Calculated properties

At the rev-vdW-DF2 level, a 3-atom Sn nanocluster on the CH₃-capped Si(111) surface, one CH₃ per top Si atom (lowest-lying isomer found, unreacted with the support) (remark: the same calculation in r2SCAN+rVV10 missed its lab check; may include a change of the surface itself; the program warned about an electronic state) shows a cluster binding energy per atom with respect to atoms in vacuum (> 0 if bound) of 2.00 eV.